3C-SiC:Se (F-43m, [Se] = 1.5×10²¹ cm⁻³, 3.12% of C sites), neutral dopants in a periodic supercell, undoped r2SCAN lattice parameters, without SOC / HSE06 on r2SCAN geometries (remark: this method missed its lab check) / theoretical band-gap change ΔEg for jellium electron doping of the pure host to the same carrier concentration: -0.103 eV / optical mass m_opt with the donors replaced by host atoms and jellium at the same free-electron count: 0.393 m_e / bare free-carrier plasmon energy of the impurity-free host with the same number of added electrons in jellium: 3.25 eV
amorphous Ga-Zn-O with Ga:Zn = 1:1, O atom (bonded to 4 Zn; to 3 Zn without the defect; 2.50 Å from the defect) at an O vacancy holding two H (charge 0; as two H on metals; the missing O was bonded to 1 Ga and 2 Zn; nearest metals Ga at 1.8 Å, Zn at 2.0 Å, Zn at 2.1 Å, Zn at 2.8 Å and Zn at 3.7 Å) / HSE06 on r2SCAN geometries (remark: such values missed their lab check; a learned potential made the glass) / ¹⁷O quadrupolar coupling constant C_Q: 0.92 MHz
GaAlAs2:Zn (P-4m2, 12.5% of Al sites, [Zn] = 1.4×10²¹ cm⁻³), ordered alloy, periodically repeated neutral dopants, lattice constants fixed at the undoped r2SCAN values, no SOC / TASK on r2SCAN geometries (remark: the same calculation in HSE06 missed its lab check) / theoretical Eg(charged) − Eg(neutral) for the undoped host with as many holes in jellium: 0.029 eV / conductivity effective mass of the undoped host with an equal hole concentration in jellium: 0.507 m_e / unscreened plasmon energy of the undoped host at matched hole density in a homogeneous neutralizing background: 1.93 eV
ordered GeSe0.75S0.25 (P-1, triclinic), Ag replacing Ge, ordered alloy, 2i site coordinated by 1 S and 2 Se, mean distance 2.53 Å / r2SCAN+rVV10 with HSE06 band edges (remark: a lower state may be missing; this method missed its lab check on levels) / zero-phonon line for hole capture in charge state -3: 1.07 eV / E_rel (h⁺ capture at q = -3): 0.30 eV / mean energy of the phonons coupled to hole capture by a centre of charge -3: 16 meV / lower limit on the Huang–Rhys factor for hole capture by a center of charge -3: 19.5 / classical barrier for nonradiative hole capture in charge state -3: 0.49 eV / emission linewidth at 300 K for hole capture by the -3 charge state: 0.30 eV
ordered Hf0.5Zr0.5O2 (Pc, monoclinic), complex formed by Ta replacing Hf and Sr replacing Hf, polar orthorhombic phase, alternating Hf/Zr (001) layers, charge state 0, S = 1/2, approximately C1 symmetry / HSE06 (remark: this charge is never the stable one) / integrated spin density summed over all Hf sites: -0.02 electrons / integrated spin density summed over all O sites: 1.00 electrons / integrated spin density summed over all Sr sites: 0.02 electrons / integrated spin density summed over all Ta sites: 0.00 electrons / integrated spin density summed over all Zr sites: -0.01 electrons
alpha-quartz germanium(IV) oxide (P3121, trigonal), C–vacancy pair moving on the O sublattice, path: the lowest for long-range travel along one line, charge -2 / PBEsol (remark: not checked against measurements) / E_mig: 2.26 eV
amorphous Ga-Zn-O with Ga:Zn = 2:1, O atom (bonded to 2 Ga and 1 Zn; 3.97 Å from the defect) at an O vacancy holding one H (charge -1; as H on metal; the missing O was bonded to 2 Ga and 1 Zn; nearest metals Ga at 1.7 Å, Zn at 2.0 Å, Ga at 2.5 Å, Zn at 3.0 Å and Ga at 3.1 Å) / r2SCAN (remark: such values missed their lab check; a learned potential made the glass; metals trap two of the electrons) / ¹⁷O quadrupolar coupling constant C_Q: 6.23 MHz / electric field gradient asymmetry parameter: 0.27
amorphous HfO2 with 6.7 F atoms/nm², O atom (bonded to H and C; donating an H bond to F) of intact adsorbed HCOOH, surface coverage 0.84 nm⁻² / PBEsol ΔSCF on r2SCAN+rVV10 geometries (remark: its lab check passed, but had no case like this; one small patch, and a learned potential made the glass; the surface is metastable, as it has a lower form; at best metastable, as a reacted form is lower; a bond of the surface opens; less sure, as electrons probably drifted into a level that the hole pulls down) / O 1s BE (vs. E_vac of the adsorbate-free surface, one-point calibration to experiment): 539.87 eV / O 1s binding energy shift relative to the substrate peak: 4.10 eV
Rh interstitial in a-MgSiO3, q = +1, mean over supercells / r2SCAN (remark: a learned potential made the glass) / Bader charge of rhodium (Rh) at the beginning of the diffusion hop: 0.51 e / net spin moment at the start of migration: 1 μB / dNN(Rh) in the initial state of migration: 2.11 Å / network deformation energy of the glass in the initial configuration of the diffusion hop: 0.74 eV
wurtzite ZnO (P63mc), Ag on Zn's site next to Al on Zn's site, charge +1, spin 1/2, about C1 symmetry, nucleus: Zn with 4 O at 1.96 to 1.98 Å, 3.15 Å from the atom with the most spin / r2SCAN on HSE06 geometries / local spin population from Voronoi analysis: 0.013 electrons
short-circuited bottom SrRuO3(001) (SrO-terminated) / tetragonal P4mm BaTiO3(001) / top Au(001) capacitor, thickness 17 cation planes, TiO2 ending, SrRuO3 (cubic perovskite) and Au (fcc) strained to fit the film, abrupt monodomain, downward polarization reached by spontaneous reversal of an initially upward one / r2SCAN+rVV10 (remark: not checked against measurements; sensitive to the k-mesh; a band edge is near the Fermi level in r2SCAN+rVV10, so carriers may spill into the film) / out-of-plane electric field in the film (negative when opposite to the polarization): 0.0 MV/cm
hydroxylated (101) face of α-cristobalite SiO2 with 4.9 OH nm⁻² present as single silanols, band of the antisymmetric C-H stretch of CH3 bonded to C (4 modes per cell) at the reacting site after the step O-HfCl3* + iPrOH → O-HfCl2(OiPr)* + HCl (earlier: HfCl4 binds at O-H and loses Cl as HCl), 1.6 nm² surface cell / rev-vdW-DF2 (remark: not checked against measurements; the product may have lower forms) / infrared intensity I⊥ (per cell, field perpendicular to the surface plane): 25 km/mol
isolated Pt adatom on single-layer hexagonal BN / r2SCAN+rVV10 (remark: this method missed its lab check on metal adatoms) / adatom adsorption energy, E_ads = E(slab+atom) − E(slab) − E(atom): -1.706 eV
encounter complex of RuCl4 and (CH3)2NNH2 in the gas-phase protolysis yielding Ru(CH3N(CH3)NH)Cl3 and HCl, multiplicity: singlet / ωB97X-D3(BJ) / Hirshfeld charge of the first reactant fragment: -0.17 e / magnitude of the net spin population on the first reactant's atoms: 0.00
beta-trisilicon tetranitride, complex formed by Hf replacing Si and C replacing Si, q = -3, S = 1/2, approximately C1 symmetry / DD-PBE0 on HSE06 geometries / integrated spin density summed over all C sites: 0.52 electrons / integrated spin density summed over all Hf sites: 0.06 electrons / integrated spin density summed over all N sites: 0.30 electrons / integrated spin density summed over all Si sites: 0.12 electrons
bare Co(0001), surface Co atom (bonded to H and 9 Co; level with the adsorbate-free surface's top heavy atom; one of 2 alike) beside the adsorbed product of the step BH3 → BH2* + H*, coverage 1.19 per nm² / PBEsol ΔSCF on r2SCAN+rVV10 geometries (remark: its lab check passed, but had no case like this; the product may have lower forms; about the mean of a spin-split line) / Co 2p3/2 binding energy shift relative to the substrate peak: -0.15 eV
VN (vanadium(III) nitride) (P-6m2, hexagonal), vacancy-mediated Ni diffusion, substituting for N, as a complex with a vacant N site / PBEsol on r2SCAN geometries (remark: not checked against measurements; a lower path may be missing; activation energies built on it missed their lab check) / migration barrier within the (001) plane: 3.00 eV / highest transition-state energy among the impurity hops, referenced to the ground-state impurity–vacancy complex: 3.00 eV
free-standing 6-cation-layer (100) slab of body-centred tetragonal P42/mnm AlN, 2×1 slab with H2O adsorbed on both sides, 3 per 33 Å² on each, indexed to a 5.3 × 5.3 × 3.1 Å cell / r2SCAN+rVV10 (remark: not checked against measurements) / d_1,2 (cation layers numbered from the surface, mean of both surfaces): 2.648 Å / d_2,3 (cation layers numbered from the surface, mean of both surfaces): 2.629 Å / d_3,4 (cation layers numbered from the surface, mean of both surfaces): 2.634 Å
RhAl (rhodium aluminide) (Pm-3m, cubic), solute Mg atoms, element-rich limits at μi = μi(pure element) or where a vacancy formation energy reaches zero, other compounds neglected / RPBE on r2SCAN geometries (remark: the same calculation in r2SCAN missed its lab check; this route is in doubt) / Rh-rich equilibrium activation enthalpy of diffusion via V_Rh, with its most stable site as the zero of energy: 8.59 eV / equilibrium Ea for Rh-vacancy-assisted diffusion from the ground-state site, Al-rich: 3.83 eV
diamond cubic elemental silicon (Fd-3m, cubic), complex formed by a Si interstitial and an Al substitutional, spin magnetic moments of 1 and 0 μB in charge states +2 and +1, respectively / DD-r2SCAN (remark: it has rearranged away from the named sites) / configuration coordinate displacement ΔQ for the +2/+1 transition: 0.27 amu^½ Å / max. atomic displacement, +2/+1: 0.01 Å
reaction TiCpCl3(g) + 1/2 Si2Cl6(g) + 7/2 H2(g) → TiSi(s) + CpH(g) + 6 HCl(g) / ωB97M(2) with measured sublimation enthalpies and rev-vdW-DF2's formation energy of the solid (remark: the same calculation in ωB97M-V missed its lab check) / ΔH_298K for the reaction: 5.03 eV
Al(C2H5)2F on Al-terminated NiAl(100) / detailed balance with unit sticking on r2SCAN+rVV10//rev-vdW-DF2 (remark: the same calculation in rev-vdW-DF2 missed its lab check on binding energies; some starts fell apart, so it may be short-lived) / desorption rate constant at 200 °C, log10(k/s⁻¹): -6.8 / desorption rate constant at 300 °C, log10(k/s⁻¹): -2.4 / desorption rate constant at 400 °C, log10(k/s⁻¹): 0.6
α-beryllium monoxide, Fe replacing Be / DD-RSH-CAM (remark: less sure for a partly filled d or f shell; the host's gap may be too wide; this method missed its lab check) / (+/0) level relative to the valence band maximum: 5.10 eV / (+/0) level's depth below the conduction band minimum: 6.57 eV / (0/-) level relative to the valence band maximum: 9.05 eV / (0/-) level's depth below the conduction band minimum: 2.61 eV / (-/2-) level relative to the valence band maximum: 10.79 eV / (-/2-) level's depth below the conduction band minimum: 0.88 eV
reaction 2 WOCl4(g) + 3 HCHO(g) → W(s) + WO2Cl2(g) + 3 CO(g) + 6 HCl(g) / optB88-vdW//rev-vdW-DF2 (remark: this method missed its lab check, putting depositions too far uphill) / reaction energy from total electronic energies: 3.38 eV / Gibbs reaction energy at 200 °C, all gases at 1 bar each: -0.43 eV / Gibbs reaction energy at 300 °C, all gases at 1 bar each: -1.12 eV / Gibbs reaction energy at 400 °C, all gases at 1 bar each: -1.80 eV
reaction cyclo[CCCHCHCH]* → CHCHCCCH* on Co/Si-terminated CoSi(100) precovered with 16.2 Si per nm², supercell area of 1.17 nm² / rev-vdW-DF2 (remark: this method missed its lab check on clean surfaces' barriers; the surface itself rearranges; the layer rearranges into a lower form than its reference; the barrier may be far too high, as the path may not begin at the reactant's lowest pose; the layer is metastable) / transition-state energy relative to the adsorbed reactant: 2.34 eV
cleavage of the Ti–O bond by HF in water for the Ti(OH)F2-OTi(OH)3 cluster model of TiO2, 3 added explicit waters, c(etchant) = 1 mol/L, via initial addition of the new group to the metal / PBE0-D3(BJ)/SMD//B3LYP-D4 (remark: this method missed its lab check; no saddle was found, so a constrained structure stands in for it; includes the metal's uptake of water; the metal may hold too few waters; forms with a further bridge, which can be much lower, were left out) / Gibbs energy of the Ti–O cleavage transition state (TS2) at 25 °C measured from the reactants at infinite separation: 23.1 kJ mol⁻¹
non-crystalline In–Ga–Zn oxide with [In]:[Ga]:[Zn] = 1:3:6, Ga atom (bonded to 4 O; 2.52 Å from the defect) at interstitial H (charge +1; as a hydroxyl; nearest metals Ga at 2.4 Å, Ga at 2.5 Å, Zn at 2.6 Å, Zn at 2.7 Å and Ga at 2.9 Å) / HSE06 on r2SCAN geometries (remark: such values missed their lab check; a learned potential made the glass) / ⁷¹Ga QCC (C_Q): 18.6 MHz
gaseous AlF3(NCMe), name: (acetonitrile)trifluoroaluminium / binary-encounter-Bethe (BEB) theory on G0W0 levels//ωB97X-D3(BJ) (remark: not checked against measurements) / kiz (Maxwellian, Te = 2 eV): 4.6e-17 m³/s / kiz (Maxwellian, Te = 3 eV): 7.1e-16 m³/s / kiz (Maxwellian, Te = 5 eV): 7.5e-15 m³/s / kiz (Maxwellian, Te = 10 eV): 5.5e-14 m³/s
non-crystalline In–Ga–Zn oxide with [In]:[Ga]:[Zn] = 1:2:1, Ga atom (bonded to 4 O at 1.81 to 1.95 Å), pristine structure from quench run 5 / r2SCAN with semicore states (remark: such values missed their lab check; a learned potential made the glass) / ⁷¹Ga QCC (C_Q): 24.7 MHz
gaseous MnCp(CO)(CNMe), name: carbonyl(cyclopentadienyl)(methyl isocyanide)manganese / ωB97M-V without VV10//ωB97X-D3(BJ) (remark: not checked against measurements; a ground state's spin is unsure) / mean electronic polarisability at zero frequency: 20.6 Å3
monoclinic (P21/c) ZrO2 with Sc on 3.12% of cation sites and H on 1.56% of anion sites, unstressed, disorder represented by a single Zr31ScO63H quasirandom cell / r2SCAN+rVV10 (remark: not checked against measurements) / energy above the polar orthorhombic phase (Pca2_1): -36.2 meV per formula unit
TiCl4/SiH3N(CH3)2 thermal ALD process for TiSi2 on Si-terminated TiSi2(111) (C54 phase), doses: 10 Pa for 2 s then 100 Pa for 10 s, with 5 s purges / a mean-field microkinetic model on rev-vdW-DF2 (worse than guessing on published processes) (remark: this model missed its lab check; some by-products' volatility is assumed; saturation is unsure, as dense layers rebuild the surface; no growth of TiSi2, with solid SiC favoured; that may be false, as this functional puts deposition too far uphill) / net GPC (Si, 400 °C): 0.028 atoms/nm² / net GPC (Ti, 400 °C): 0.014 atoms/nm²